Calculated properties

C at the (10-12)[1-210] symmetric tilt grain boundary in hcp Ru, interstitial site, solute coverage 2.92 atoms/nm² by LAK + Landauer transport (remark: the same calculation in r2SCAN missed its lab check on pure metals' clean boundaries; may not be converged) -> specific resistance added to the clean boundary's -0.002 fΩ m², specific resistance 0.549 fΩ m², mean electron reflection probability 48.9 %, Landauer conductance per area 0.8914 ×10¹⁵ S/m²